Relaxed structures from a DFT study of a Ga vacancy near the interface of Al2SiO5 on GaN(0001)

They can include metastable forms and reference structures, such as a clean host or a free molecule. Learned potentials proposed many of the starting structures, and made any amorphous part.

A periodic cell (Al60Ga149H8N150O152Si30, charge -1, net moment 2 μB), relaxed in HSE06:
549
Lattice="11.037 11.47 0 -11.92 11.47 0 0.5053 -0.5656 23.5528" pbc="T T T"
N 7.238 8.6 0.048
N -10.484 10.136 0.049
N -8.333 12.394 0.037
N 3.146 12.395 0.041
N 0.468 1.663 0.068
N 2.693 3.961 0.093
N -3.403 5.551 0.087
N -1.196 7.846 0.077
N -4.242 8.602 0.058
N 0.996 10.136 0.052
N -2.097 10.87 0.084
N 9.381 10.873 0.078
N 0.027 13.134 0.067
N 2.255 15.433 0.099
N -3.841 17.018 0.065
N -1.634 19.318 0.062
Ga 3.637 7.536 0.534
Ga -3.459 12.198 0.502
Ga 8.018 12.194 0.502
Ga -6.534 12.963 0.499
Ga 4.943 12.964 0.502
Ga -4.346 15.2 0.545
Ga 3.194 19.005 0.545
Ga 1.422 5.297 0.641
Ga -1.605 6.006 0.627
Ga -4.785 6.822 0.636
Ga -5.63 9.833 0.57
Ga 5.848 9.83 0.559
Ga -8.662 10.557 0.602
Ga 2.819 10.556 0.602
Ga 7.132 15.201 0.554
Ga -7.41 15.977 0.575
Ga 4.066 15.985 0.591
Ga 0.976 16.767 0.643
Ga -2.046 17.476 0.619
Ga -5.218 18.284 0.621
Ga -0.793 3.001 0.655
Ga 0.588 8.331 0.668
Ga -2.543 9.083 0.733
Ga -11.812 11.378 0.725
Ga -0.333 11.381 0.726
Ga -9.676 13.661 0.698
Ga 1.8 13.663 0.701
Ga -1.236 14.474 0.655
Ga 0.144 19.8 0.665
Ga -2.979 20.55 0.719
N -3.877 3.737 2.521
N -7.86 7.561 2.538
N 3.616 7.566 2.524
N -5.63 9.878 2.533
N 5.845 9.88 2.519
N -3.448 12.157 2.479
N 8.03 12.155 2.484
N -6.523 12.911 2.477
N 4.957 12.914 2.482
N -4.326 15.2 2.493
N -7.407 15.96 2.538
N -0.787 2.978 2.599
N 1.433 5.295 2.591
N -1.65 6.037 2.58
N -4.754 6.807 2.59
N 0.565 8.332 2.598
N -2.53 9.098 2.646
N -8.72 10.617 2.561
N 2.759 10.617 2.562
N -11.824 11.377 2.64
N -0.345 11.379 2.641
N -9.626 13.661 2.62
N 1.851 13.662 2.622
N -1.233 14.452 2.595
N 4.071 15.967 2.558
N 0.988 16.765 2.587
N -2.084 17.516 2.553
N -5.191 18.271 2.574
N 0.125 19.804 2.593
N -2.968 20.567 2.628
Ga 4.963 6.286 3.13
Ga -2.567 2.463 3.18
Ga 2.761 3.996 3.202
Ga -0.33 4.765 3.222
Ga -3.431 5.523 3.189
Ga -6.532 6.287 3.178
Ga 1.893 7.064 3.241
Ga -1.202 7.816 3.239
Ga -4.322 8.592 3.211
Ga 7.157 8.571 3.17
Ga -7.397 9.339 3.182
Ga 4.083 9.338 3.179
Ga -10.473 10.112 3.243
Ga 1.004 10.117 3.243
Ga -2.13 10.9 3.231
Ga 9.351 10.888 3.231
Ga -5.201 11.658 3.171
Ga 6.273 11.65 3.174
Ga -8.271 12.394 3.201
Ga 3.203 12.396 3.202
Ga -3.017 13.946 3.187
Ga -6.077 14.698 3.162
Ga 5.393 14.697 3.167
Ga 2.308 15.469 3.202
Ga -0.786 16.244 3.229
Ga -3.863 16.983 3.231
Ga 1.443 18.53 3.238
Ga -1.646 19.278 3.235
Ga 0.531 1.698 3.255
Ga 0.082 13.176 3.257
N 4.71 6.227 5.049
N -2.551 2.461 5.135
N -3.426 5.522 5.145
N -6.527 6.291 5.135
N 7.213 8.84 5.08
N -7.403 9.349 5.145
N 4.066 9.36 5.146
N -5.198 11.643 5.132
N 6.274 11.664 5.136
N -2.992 13.9 5.133
N -6.081 14.687 5.117
N 5.398 14.704 5.125
N -3.773 16.9 5.085
N 0.541 1.694 5.198
N 2.745 3.981 5.159
N -0.329 4.758 5.166
N 1.864 7.068 5.185
N -1.21 7.825 5.183
N -4.32 8.59 5.162
N -10.485 10.119 5.188
N 0.987 10.122 5.19
N -2.111 10.879 5.174
N 9.374 10.893 5.176
N -8.284 12.397 5.159
N 3.191 12.404 5.16
N 0.099 13.164 5.199
N 2.316 15.458 5.158
N -0.743 16.227 5.165
N 1.439 18.532 5.181
N -1.638 19.296 5.176
Ga 0.103 -0.091 5.833
Ga 2.315 2.203 5.814
Ga -0.787 2.975 5.79
Ga -3.876 3.734 5.769
Ga 4.532 4.468 5.799
Ga 1.442 5.271 5.799
Ga -1.656 6.034 5.78
Ga -4.767 6.798 5.77
Ga -7.831 7.568 5.798
Ga 3.63 7.604 5.835
Ga 0.551 8.345 5.833
Ga -2.553 9.096 5.798
Ga 8.97 9.084 5.826
Ga -5.648 9.866 5.79
Ga 5.793 9.89 5.83
Ga -8.719 10.617 5.821
Ga 2.749 10.628 5.827
Ga -0.35 11.384 5.831
Ga -3.435 12.155 5.796
Ga 8.043 12.155 5.797
Ga -6.517 12.923 5.779
Ga 4.948 12.935 5.784
Ga 1.867 13.683 5.811
Ga -1.243 14.457 5.777
Ga -4.308 15.249 5.752
Ga 4.074 15.981 5.774
Ga 0.997 16.74 5.797
Ga -2.143 17.491 5.763
Ga 0.118 19.804 5.828
N -0.781 2.978 7.739
N -3.877 3.735 7.722
N 4.499 4.508 7.733
N 1.435 5.277 7.746
N -1.648 6.039 7.723
N -4.774 6.798 7.721
N -7.832 7.566 7.744
N -5.654 9.869 7.745
N -3.425 12.155 7.747
N 8.054 12.162 7.745
N -6.538 12.932 7.727
N 4.939 12.94 7.73
N -1.225 14.448 7.732
N -4.323 15.201 7.714
N 4.063 15.984 7.727
N 0.998 16.747 7.745
N -2.089 17.511 7.713
N 0.089 -0.093 7.796
N 2.304 2.204 7.782
N 6.674 6.827 7.831
N 3.628 7.576 7.758
N 0.562 8.361 7.785
N -2.55 9.094 7.751
N 8.933 9.1 7.76
N 5.816 9.887 7.761
N -8.731 10.617 7.786
N 2.745 10.62 7.791
N -0.355 11.376 7.796
N 1.863 13.677 7.781
N 0.127 19.829 7.781
Ga -3.915 17.047 8.239
Ga -3.427 5.535 8.307
Ga -5.204 11.67 8.344
Ga -0.781 16.237 8.341
Ga 0.525 1.697 8.393
Ga -2.542 2.475 8.373
Ga 2.757 4.008 8.393
Ga -0.324 4.76 8.357
Ga -6.535 6.284 8.399
Ga 4.972 6.298 8.383
Ga 1.886 7.06 8.397
Ga -1.208 7.826 8.364
Ga -4.326 8.583 8.36
Ga 7.14 8.553 8.353
Ga -7.41 9.33 8.426
Ga 4.07 9.33 8.445
Ga -2.132 10.872 8.422
Ga 9.347 10.867 8.425
Ga 6.274 11.672 8.353
Ga -8.277 12.395 8.407
Ga 3.198 12.397 8.411
Ga 0.076 13.174 8.386
Ga -2.992 13.958 8.36
Ga -6.088 14.726 8.358
Ga 5.38 14.722 8.363
Ga 2.309 15.478 8.389
Ga 1.445 18.529 8.386
Ga -1.653 19.284 8.358
Ga -10.49 10.136 8.469
Ga 0.987 10.141 8.472
N -3.406 5.549 10.234
N -3.837 17.007 10.214
N -2.528 2.499 10.334
N -0.312 4.757 10.308
N 1.889 7.058 10.329
N -1.174 7.814 10.301
N -4.338 8.57 10.3
N 7.153 8.597 10.329
N -5.211 11.697 10.27
N 6.269 11.708 10.274
N -2.97 13.959 10.328
N -6.107 14.735 10.309
N 5.373 14.741 10.311
N -0.749 16.224 10.299
N 1.454 18.527 10.321
N -1.611 19.282 10.295
N 0.504 1.696 10.358
N 2.735 4.003 10.363
N -6.54 6.261 10.359
N 4.916 6.256 10.373
N -7.41 9.301 10.381
N 4.071 9.303 10.396
N -2.171 10.859 10.403
N 9.312 10.872 10.4
N -8.281 12.388 10.378
N 3.197 12.391 10.382
N 0.063 13.165 10.355
N 2.299 15.477 10.359
N -10.501 10.172 10.487
N 0.976 10.174 10.487
Ga -1.648 6.041 10.848
Ga 6.721 6.775 10.828
Ga -4.318 15.273 10.835
Ga -2.099 17.504 10.827
Ga 2.288 2.206 10.884
Ga -3.881 3.796 10.852
Ga -4.762 6.78 10.884
Ga 0.579 8.326 10.944
Ga -5.636 9.887 10.895
Ga 5.852 9.89 10.912
Ga -6.516 12.944 10.933
Ga 4.961 12.942 10.94
Ga 1.844 13.678 10.883
Ga 0.986 16.772 10.947
Ga 0.133 19.792 10.941
Ga -0.776 3.008 10.973
Ga 4.499 4.511 11.037
Ga 1.433 5.302 10.957
Ga -2.571 9.021 10.997
Ga 8.916 9.025 11.001
Ga -0.436 11.412 11.04
Ga 11.044 11.41 11.041
Ga -3.481 12.192 10.952
Ga 7.999 12.192 10.957
Ga -1.223 14.481 10.963
Ga 4.054 15.979 11.038
Ga -7.844 7.524 11.106
Ga 3.64 7.518 11.117
Ga -8.666 10.597 11.107
Ga 2.814 10.596 11.111
H -2.459 8.658 12.483
H -2.804 20.183 12.49
O -5.482 10.327 12.612
O 5.98 10.396 12.62
O -5.068 17.88 12.64
O 2.232 2.087 12.748
O -3.909 3.835 12.701
O -1.687 5.672 12.695
O -4.631 6.412 12.672
O 1.79 13.565 12.747
O -4.345 15.3 12.69
O -2.123 17.149 12.684
O 0.944 8.193 12.757
O -3.582 12.557 12.826
O 7.904 12.57 12.828
O -6.467 13.294 12.798
O 5.009 13.304 12.801
O 0.511 19.66 12.756
O -0.396 0.383 12.898
O -0.373 3.163 12.882
O 4.145 4.158 12.916
O 1.179 5.46 12.861
O 3.551 7.091 12.902
O -8.19 10.474 12.881
O 3.276 10.47 12.886
O -0.838 11.854 12.897
O -0.814 14.635 12.877
O 3.712 15.639 12.912
O 0.742 16.93 12.853
O 3.118 18.554 12.886
Al -4.809 13.742 13.407
Al 6.667 13.74 13.415
Al 0.613 1.78 13.512
Al -0.342 4.836 13.484
Al -3.285 5.434 13.498
Al 0.169 13.256 13.508
Al -0.784 16.312 13.473
Al -3.727 16.908 13.473
Al -8.055 13.72 13.598
Al 3.419 13.718 13.602
Al 2.147 6.654 13.793
Al 1.705 18.131 13.779
Al -2.421 11.664 13.875
Al 9.058 11.663 13.874
O -3.339 10.099 14.002
O 8.134 10.102 13.992
Si -5.024 10.077 14.094
Si 6.448 10.089 14.09
Al 6.355 7.049 14.231
Si 0.548 8.822 14.187
Si 0.11 20.294 14.186
Al -5.119 7.046 14.274
Si 4.276 4.771 14.439
Si -8.612 10.814 14.379
Si 2.861 10.811 14.383
Si 3.834 16.242 14.44
O -0.986 8.89 14.483
O -10.14 10.204 14.45
O 1.333 10.201 14.46
O -1.422 20.363 14.496
O -3.346 7.04 14.609
O -5.521 8.648 14.63
O 5.944 8.651 14.588
O -3.795 18.518 14.587
O -8.466 12.382 14.658
O 3.007 12.38 14.657
O 5.555 5.616 14.815
Al -2.647 8.64 14.84
Al 8.829 8.642 14.828
O 5.117 17.077 14.831
O -2.725 4.489 14.875
O -3.167 15.97 14.86
O 2.949 5.509 15.101
O 1.148 7.537 15.078
O -4.802 13.872 15.082
O 6.668 13.873 15.088
O -7.82 14.729 15.134
O 3.652 14.731 15.131
O 2.511 16.989 15.096
O 0.715 19.011 15.075
O 0.776 1.715 15.186
O -5.438 11.182 15.163
O 6.048 11.178 15.181
O 0.335 13.188 15.183
O -0.289 5.251 15.262
O -0.727 16.725 15.254
O -2.202 12.225 15.456
O 9.271 12.228 15.455
O -7.922 10.292 15.835
O 3.554 10.294 15.84
Si -1.715 4.762 16.025
Si -2.157 16.237 16.011
Al 0.101 6.758 16.435
O -2.865 9.238 16.411
O 8.599 9.239 16.399
Al -0.339 18.23 16.427
Al 1.079 0.838 16.576
Al -6.303 11.095 16.646
Al 0.633 12.3 16.568
Si -5.24 13.907 16.576
Si 6.233 13.907 16.583
Al 5.169 11.1 16.653
Al -8.273 13.863 16.73
Al 3.189 13.874 16.736
O -1.379 3.373 16.845
O -6.602 12.985 16.836
O 4.867 12.991 16.841
O -1.817 14.844 16.828
O -10.698 10.592 16.885
O 0.778 10.588 16.888
O 1.333 14.984 16.944
O -2.22 17.586 16.947
O 1.759 3.514 16.955
Al 2.773 5.035 16.96
O -1.778 6.114 16.956
Al -2.427 12.835 17
Al 9.046 12.821 17.005
Al 2.339 16.516 16.956
O -5.328 15.354 17.226
O 6.154 15.355 17.233
O -9.219 12.458 17.305
O 2.253 12.458 17.304
O 1.467 6.184 17.417
O -0.309 8.157 17.399
Al -8.815 10.644 17.386
Al 2.66 10.644 17.389
O 1.027 17.656 17.413
O -0.748 19.629 17.394
O -4.137 13.085 17.531
O 7.337 13.083 17.538
Al 0.224 3.245 17.684
O 3.997 3.874 17.745
O 3.892 6.604 17.698
Al -0.21 14.716 17.663
O 3.559 15.354 17.746
O 3.453 18.079 17.696
O -4.765 6.769 17.753
O 6.712 6.77 17.758
Si -3.328 9.701 17.827
Si 8.147 9.697 17.821
O -4.938 10.135 17.769
O 6.537 10.131 17.776
O -0.175 1.392 17.872
O -0.614 12.864 17.863
Si 0.403 9.427 17.974
Si -0.038 20.9 17.969
Al -3.042 6.732 18.23
O -9.445 9.057 18.188
O 2.032 9.055 18.192
O -7.259 10.8 18.207
O 4.215 10.802 18.212
O -2.546 11.188 18.226
O 8.933 11.185 18.22
Al -3.482 18.199 18.224
Al 1.975 18.793 18.449
Si -6.158 6.891 18.532
Si 5.317 6.887 18.532
Al 2.416 7.321 18.451
Al -6.373 15.541 18.599
Al 5.107 15.547 18.602
O -3.025 8.443 18.81
O 8.459 8.44 18.802
O -0.163 4.1 19.141
O -0.6 15.57 19.119
Al 5.441 10.05 19.216
Al -6.033 10.054 19.216
O -0.227 10.204 19.205
Al -1.165 11.628 19.243
Al 10.311 11.623 19.246
O -0.668 21.674 19.201
O -2.637 5.311 19.275
O -6.506 8.3 19.273
O 4.962 8.296 19.276
O -3.074 16.777 19.265
Al -4.376 13.2 19.395
Al 7.097 13.205 19.4
O -2.748 14.012 19.444
O -2.314 2.546 19.459
O 5.364 5.573 19.555
O -5.725 14.279 19.642
O 5.751 14.287 19.65
Si -2.14 15.554 19.644
O 4.927 17.049 19.558
Si -1.706 4.088 19.658
O -4.82 11.549 19.98
O 6.66 11.556 19.984
O 2.067 6.956 20.054
O 1.635 18.429 20.053
O -0.792 0.902 20.899
O -1.226 12.374 20.894
O -6.127 10.016 21.077
O 5.351 10.016 21.074
O 1.416 2.569 21.324
O -1.339 3.814 21.286
O 2.32 4.726 21.323
O -2.087 7.302 21.319
O 8.032 9.837 21.346
O -10.179 11.097 21.314
O 1.301 11.094 21.317
O -4.247 13.459 21.337
O 7.226 13.462 21.349
O 0.983 14.037 21.323
O -1.77 15.281 21.271
O 1.887 16.195 21.322
O -2.523 18.774 21.305
O -5.129 7.491 21.36
O 6.351 7.487 21.351
O -8.551 9.045 21.375
O 2.922 9.038 21.373
O -3.444 9.838 21.351
O -7.314 14.097 21.413
O 4.169 14.089 21.427
Al -2.038 2.146 21.535
Al -5.82 5.874 21.522
Al 5.659 5.869 21.516
O 0.294 6.029 21.489
Si 2.408 6.355 21.504
O 4.044 6.678 21.511
Al -6.874 8.436 21.547
Al 4.604 8.433 21.536
O 0.232 8.646 21.469
Si -4.723 10.79 21.482
Si 6.754 10.79 21.48
Al -2.474 13.617 21.53
Si -5.68 14.405 21.514
Si 5.798 14.408 21.524
O -5.231 15.948 21.498
O 6.246 15.952 21.509
O -0.136 17.501 21.481
Si 1.967 17.825 21.504
O 3.604 18.151 21.515
O -0.203 20.117 21.457
Al 0.466 4.234 21.603
Al 0.031 15.702 21.602
Al -3.552 8.127 21.715
Al 7.929 8.124 21.706
Al 0.83 0.991 21.766
Al 3.048 3.207 21.803
Si -9.958 9.592 21.829
Si 1.519 9.59 21.833
Al 0.392 12.461 21.766
Al 2.611 14.677 21.809
Si -0.603 7.316 21.877
Si -1.039 18.787 21.865
H -2.937 5 22.622
H -1.586 10.223 22.62
H 9.89 10.231 22.614
H -7.882 11.829 22.572
H 3.597 11.831 22.576
H -3.374 16.467 22.6
N -4.741 11.125 23.252
N 6.737 11.126 23.25
N -2.01 1.932 23.433
N 2.313 6.523 23.377
N -2.447 13.4 23.421
N -5.605 14.155 23.406
N 5.875 14.161 23.425
N 1.873 17.993 23.378
N 0.213 4.171 23.533
N -6.006 5.716 23.541
N 5.473 5.713 23.532
N -6.849 8.74 23.505
N 4.628 8.741 23.495
N -0.226 15.639 23.522
